DFT results

formula, system, theory, energy of the broken-symmetry doublet relative to the quartet [kJ/mol]
gaseous TiMe, -, ωB97M(2)//PBE0-D3(BJ), 26.9
gaseous MoBr3, -, ωB97M-V//PBE0-D3(BJ), 63.8
gaseous MoHI2, -, PBE0-D3(BJ), 65.1
gaseous RuHF2, -, ωB97M-V//PBE0-D3(BJ), 59.1
gaseous CoCl2(py), py: pyridine, ωB97M-V//PBE0-D3(BJ), 83.2
gaseous Co(nacnac)2, "nacnac: N,N'-dimethyl-2,4-pentanediiminato", r2SCAN-D4//PBE0-D3(BJ), 33.1
gaseous WF3, -, ωB97M(2)//PBE0-D3(BJ), 17.0
gaseous TiI, -, ωB97M(2)//PBE0-D3(BJ), 33.1